Simulation summary

PBE0-D3(BJ) run on gas-phase reaction Pd(dmp)2 → Pd(dmp) + dmp, dmp: 3-dimethylaminopropyl finished: Pd-C distance to the leaving ligand in the reactant = 2.020 Å, Pd-N distance to the leaving ligand in the reactant = 2.272 Å, total Wiberg-Mayer bond order to the leaving ligand = 0.88, Bader charge on the leaving ligand in the reactant = -0.16 e, electronic dissociation energy to unrelaxed fragments = 387 kJ/mol
r²SCAN run on 4H-SiC, interstitial H atom next to an interstitial N atom, 4H polytype, charge 0, Cs symmetry, local vibrational mode: the 2nd highest of 8, a bend or wag of H across its bond to C finished: isotope shift of the harmonic wavenumber (¹⁵N in place of ¹⁴N at the defect's N) = -3.9 cm-1, isotope shift of the harmonic wavenumber (¹³C in place of ¹²C at a C 1.09 Å from the defect's H) = -1.7 cm-1
PBEsol ΔSCF on r2SCAN+rVV10 geometries run on hydroxylated α-Al2O3(0001), with 15.3 bridging OH per nm², surface Al atom (bonded to 5 O; 1.4 Å below the adsorbate-free surface's top heavy atom) beside intact adsorbed PF5, coverage 0.73 per nm² (remark: its lab check passed, but had no case like this; at best metastable, as a reacted form is lower; a bond of the surface opens) finished: core-level Al 2p3/2 binding-energy shift (relative to the substrate's own line) = 0.55 eV
LDA on PBEsol geometries run on CuAl (C2/m), random distribution of aluminum vacancies, 24% of Al sites, equivalent to 12.0 per 100 total lattice sites (remark: the lattice partly rebuilt itself on relaxing; a cell changed shape, which a film might not allow; not fully relaxed) finished: density of states at the Fermi level = 0.27 states/(eV atom)
HSE06 + transition-state theory with r2SCAN prefactors run on an O vacancy in amorphous InGaZnO4 of low density (5.24 g/cm³), 168-atom sample no. 7 (remark: a learned potential made the glass; not checked against measurements; corrected for the glass's own relaxation; a lower path may be missing) finished: log10 of the defect's diffusivity in cm²/s (charge +2, at 100 °C) = -19.6, log10 of the defect's diffusivity in cm²/s (charge +2, at 200 °C) = -15.4, log10 of the defect's diffusivity in cm²/s (charge +2, at 300 °C) = -12.8, log10 of the defect's diffusivity in cm²/s (charge +2, at 400 °C) = -10.9
harmonic transition-state theory on rev-vdW-DF2 run on reaction Mo(CH3C(CH2)(CH3)N)((CH3)3CN)Cl2* → Mo((CH3)3CN)Cl2* + CH3C(CH2)(CH3)N* on Mo(110) (remark: this method missed its lab check on barriers; a bond is so stretched that an adsorbate may be little more than its pieces; the barrier may be far too high, as the path may not begin at the reactant's lowest pose; further bonds break past the saddle) finished: log10 of the backward rate constant in s⁻¹ (300 °C, per site at unit coverages) = 6.3
PBE0-D3(BJ) on r2SCAN+rVV10 geometries run on a-SiO₂, reaction Si-O + HF → Si-F + H-O of one molecule with one Si-O bond, for one 1.62 Å Si–O bond chosen for its low-energy transition state, attacked Si coordinated by 4 O, leaving O by 2 Si, Si–O–Si angle 128° (remark: the same calculation in r2SCAN+rVV10 missed its lab check on reaction energies; a learned potential made the glass) finished: reaction energy (from the free gas and the empty glass, negative if favourable) = -0.14 eV
r2SCAN-D4//ωB97X-D3(BJ) run on gas-phase dissociative electron attachment e⁻ + P(tBu)Cl2 → P(tBu)Cl + Cl⁻ (remark: not checked against measurements) finished: thermochemical threshold energy at 0 K = -0.14 eV